S adsorbed on clean Mo(110), coverage 14.3 nm⁻² (0.84 nm² slab cell) was studied in r²SCAN+rVV10 (remark: a rebuilt layer, which a real surface needn't reach), where its mean net atomic charge (Bader) before modification, surface Mo that gains 1 added S neighbors equals 0.07 e, its mean net atomic charge (Bader) after modification, surface Mo with 1 added S neighbors equals 0.13 e, its initial mean bond distance to back-bonded Mo neighbours, intact bonds, for surface Mo that takes up 1 added S equals 2.710 Å and its mean bond distance from surface Mo carrying 1 added S to its back-bonded Mo neighbours, intact bonds, after modification equals 2.754 Å.
a rearranged OH-bearing amorphous InGaZnO4 slab with 6.9 Br atoms per nm² in place of OH (1.16 nm² slab cell) was studied in r²SCAN+rVV10 (remark: a rebuilt layer, which a real surface needn't reach; one patch of a glass that a learned potential made), where its mean net atomic charge (Bader) before modification, surface Ga that gains 1 added Br neighbors equals 1.95 e, its mean net atomic charge (Bader) after modification, surface Ga with 1 added Br neighbors equals 1.84 e, its avg. Ga-O back bond length, surface before modification, intact bonds, surface Ga with 1 added Br equals 1.869 Å and its mean d(Ga–O) of intact back bonds, post-modification, surface Ga with 1 added Br equals 1.865 Å.
Within r²SCAN+rVV10, S adsorbed on clean Cu(111), coverage 6.1 nm⁻² (0.66 nm² slab cell) is found to have a mean net atomic charge (Bader) before modification, surface Cu that gains 1 added S neighbors of -0.03 e, a mean net atomic charge (Bader) after modification, surface Cu with 1 added S neighbors of 0.19 e, an initial mean bond distance to back-bonded Cu neighbours, intact bonds, for surface Cu that takes up 1 added S of 2.513 Å and a mean bond distance from surface Cu carrying 1 added S to its back-bonded Cu neighbours, intact bonds, after modification of 2.518 Å.
Within r²SCAN+rVV10, Si(111), with one H on each top Si atom, after adsorbing 6.9 H per nm² (1.15 nm² cell) (remark: a rebuilt layer, which a real surface needn't reach) is found to have a mean net atomic charge (Bader) before modification, surface Si that gains 1 added H neighbors of 0.33 e, a mean net atomic charge (Bader) after modification, surface Si with 1 added H neighbors of 1.01 e, an initial mean bond distance to back-bonded Si neighbours, intact bonds, for surface Si that takes up 1 added H of 2.349 Å and a mean bond distance from surface Si carrying 1 added H to its back-bonded Si neighbours, intact bonds, after modification of 2.336 Å.
an otherwise bare amorphous HfO2 slab carrying 2.5 adsorbed HF per nm² (1.20 nm² slab cell) was studied in r²SCAN+rVV10 (remark: a rebuilt layer, which a real surface needn't reach; one patch of a glass that a learned potential made), where its mean net atomic charge (Bader) before modification, surface Hf that gains 1 added F neighbors equals 2.66 e, its mean net atomic charge (Bader) after modification, surface Hf with 1 added F neighbors equals 2.74 e, its avg. Hf-O back bond length, surface before modification, intact bonds, surface Hf with 1 added F equals 2.061 Å and its mean d(Hf–O) of intact back bonds, post-modification, surface Hf with 1 added F equals 2.149 Å.
Within r²SCAN+rVV10, a rearranged model of OH-containing a-Ta2O5 with HF adsorbed at an areal density of 4.7 nm⁻² (1.27 nm² slab cell) (remark: a rebuilt layer, which a real surface needn't reach; one patch of a glass that a learned potential made) is found to have a mean net atomic charge (Bader) before modification, surface Ta that gains 1 added F neighbors of 3.02 e, a mean net atomic charge (Bader) after modification, surface Ta with 1 added F neighbors of 3.10 e, an avg. Ta-O back bond length, surface before modification, intact bonds, surface Ta with 1 added F of 1.950 Å and a mean d(Ta–O) of intact back bonds, post-modification, surface Ta with 1 added F of 1.969 Å.
rearranged NH2/NH-terminated amorphous Si3N4 after adsorption of 0.9 HCl/nm² (1.16 nm² slab cell) was studied in r²SCAN+rVV10 (remark: a rebuilt layer, which a real surface needn't reach; one patch of a glass that a learned potential made), where its mean net atomic charge (Bader) before modification, surface Si that gains 1 added Cl neighbors equals 3.21 e, its mean net atomic charge (Bader) after modification, surface Si with 1 added Cl neighbors equals 3.17 e, its avg. Si-N back bond length, surface before modification, intact bonds, surface Si with 1 added Cl equals 1.709 Å and its mean d(Si–N) of intact back bonds, post-modification, surface Si with 1 added Cl equals 1.716 Å.
Within r²SCAN+rVV10, 4H-SiC(0001), with one H on each top Si atom, after adsorbing 2.0 HCl per nm² (0.98 nm² slab cell) (remark: a rebuilt layer, which a real surface needn't reach; on the hexagonally stacked one of this polytype's two terraces) is found to have a mean net atomic charge (Bader) before modification, surface C that gains 1 added H neighbors of -2.89 e, a mean net atomic charge (Bader) after modification, surface C with 1 added H neighbors of -2.18 e, an avg. C-Si back bond length, surface before modification, intact bonds, surface C with 1 added H of 1.883 Å and a mean d(C–Si) of intact back bonds, post-modification, surface C with 1 added H of 1.869 Å.